Calculated properties

* orthorhombic antimony selenide in Pnma, Taᵢ defect: r2SCAN+rVV10 (remark: the spin is unsure; a lower state may be missing; the guest may have taken a host atom's site; this charge state isn't settled) m_loc(Ta), q = +2, PAW-sphere projection 0.43 μ_B